Within DFT-LDA, ordered Al0.5Ga0.5As in Pmn2_1 (remark: doubtful: it includes the strain energy of another functional's geometry) is found to have an energy relative to the ordered P3m1 structure of 0.073 meV/atom.
HfMoN2 in P-3m1 (ordered, space group P-3m1, 8% unlike pairs) was studied in GGA-PBEsol (remark: doubtful), where its energy relative to the ordered P3m1 structure equals 12.07 meV/atom.
Within DFT-LDA, ordered WS1.5Se0.5 in P-6m2 (ordered, space group P-6m2, 20% unlike pairs) (remark: doubtful: it includes the strain energy of another functional's geometry) is found to have an energy relative to the ordered P3m1 structure of 0.855 meV/atom.
Within LAK, YScInN3 in P-3m1 (ordered, space group P-3m1, 0% unlike pairs) (remark: doubtful: it includes the strain energy of another functional's geometry) is found to have an energy relative to the ordered P3m1 structure of -0.169 meV/atom.
ordered SnS0.5Se1.5 in P-3m1 (ordered, space group P-3m1, 25% unlike pairs) was studied in PBE+D3 (remark: doubtful: it includes the strain energy of another functional's geometry), where its energy relative to the ordered P3m1 structure equals 0.249 meV/atom.
NaAgCl2 in P-3m1 was studied in r2SCAN meta-GGA, where its energy relative to the ordered P3m1 structure equals -2.728 meV/atom.
ordered ZnSe0.5Te0.5 in Pmc2_1 (ordered, space group Pm, 67% unlike pairs) was studied in PET-OMat-S (machine-learned potential), where its energy relative to the ordered P3m1 structure equals -11.77 meV/atom.
HfTaMoC3 in P-3m1 (ordered, space group P-3m1, 0% unlike pairs) was studied in TPSS (remark: doubtful: it includes the strain energy of another functional's geometry), where its energy relative to the ordered P3m1 structure equals 14.34 meV/atom.
Within PET-MAD-S 1.6 (machine-learned potential), HfSeTe in Cm (ordered, space group Cm, 54% unlike pairs) (remark: doubtful: it includes the strain energy of another functional's geometry) is found to have an energy relative to the ordered P3m1 structure of 3.602 meV/atom.
ZrNbN2 in P-3m1 was studied in optB86b-vdW (remark: doubtful: it includes the strain energy of another functional's geometry), where its energy relative to the ordered P3m1 structure equals 5.628 meV/atom.
HfTiVN3 in P-3m1 (ordered, space group P-3m1, 33% unlike pairs) was studied in WC (remark: doubtful: it includes the strain energy of another functional's geometry), where its energy relative to the ordered P3m1 structure equals 1.015 meV/atom.
MoSSe in P6_3mc was studied in GGA-PBEsol (remark: doubtful: it includes the strain energy of another functional's geometry), where its energy relative to the ordered P3m1 structure equals -4.393 meV/atom.
Within GFN1-xTB (tight binding), ordered Ga0.5In0.5N in Cm is found to have an energy relative to the ordered P3m1 structure of -9.242 meV/atom.
Within DFT-LDA, Sn3S2Se4 in P-3m1 (ordered, space group P-3m1, 17% unlike pairs) (remark: doubtful: it includes the strain energy of another functional's geometry) is found to have an energy relative to the ordered P3m1 structure of -2.036 meV/atom.
Al4SeS3 in P-3m1 (P-3m1 order with 0% unlike pairs) was studied in r2SCAN meta-GGA (remark: doubtful: it includes the strain energy of another functional's geometry), where its energy relative to the ordered P3m1 structure equals -0.081 meV/atom.
Within WC, W2SSe3 in P-3m1 (remark: doubtful: it includes the strain energy of another functional's geometry) is found to have an energy relative to the ordered P3m1 structure of 0.965 meV/atom.
Mo2Cr2CN3 in P-6m2 (ordered, space group P-6m2, 15% unlike pairs) was studied in MACE-MPA-0 (machine-learned potential), where its energy relative to the ordered P3m1 structure equals -8.747 meV/atom.
Within PBE+D3(BJ), ordered MoS1.5Se0.5 in P-3m1 (ordered, space group P-3m1, 5% unlike pairs) is found to have an energy relative to the ordered P3m1 structure of 1.295 meV/atom.
Within rev-vdW-DF2, ZrTiVN3 in P-3m1 (P-3m1 order with 33% unlike pairs) (remark: doubtful: it includes the strain energy of another functional's geometry) is found to have an energy relative to the ordered P3m1 structure of 0.905 meV/atom.
Within GFN1-xTB (tight binding), ordered MoS0.5Se1.5 in P-6m2 (remark: doubtful: it relaxed to a cell whose proportions differ from the given one's by over 8%) is found to have an energy relative to the ordered P3m1 structure of 2.369 meV/atom.
TiW3Al2C2 in P-3m1 (P-3m1 order with 17% unlike pairs) was studied in AM05 (remark: doubtful: it includes the strain energy of another functional's geometry), where its energy relative to the ordered P3m1 structure equals 0.639 meV/atom.
Within DFT-LDA, AuSb2GaTe5 in P-3m1 (P-3m1 order with 33% unlike pairs) (remark: doubtful: it includes the strain energy of another functional's geometry) is found to have an energy relative to the ordered P3m1 structure of -0.018 meV/atom.
Within r2SCAN meta-GGA, ordered In0.5Ga0.5P in Pmc2_1 (ordered, space group Pm, 67% unlike pairs) (remark: doubtful: it includes the strain energy of another functional's geometry) is found to have an energy relative to the ordered P3m1 structure of -20.55 meV/atom.
Pt3Se4Te2 in P-3m1 (P-3m1 order with 33% unlike pairs) was studied in r2SCAN+rVV10 (remark: doubtful: it includes the strain energy of another functional's geometry), where its energy relative to the ordered P3m1 structure equals 7.851 meV/atom.